Ga4KPt4 (I4/m, No. 87)
functional: r2SCAN+rVV10
density: 10.36 g/cm³
cohesive energy: 4.70 eV/atom
states at Fermi level: 0.416 per eV per atom

AlSi3C4 (P-43m), (111) surface
functional: r2SCAN meta-GGA
surface energy: 2.47 J/m2

HfN/HfO2/SiO2 (t_HfO2 = 2.6 nm, t_SiO2 = 0.5 nm, O plane with 2 C + 1 N, 2nd-plane vacancies: 2)
functional: VASP (PBE)
threshold voltage: -0.0987 V
log10 of the gate leakage: -4.40 A/cm²
effective work function: 4.11 eV

BaGa2Ir2 (I4/mmm, No. 139)
functional: DFT (PBE)
volume: 20.9 Å³/atom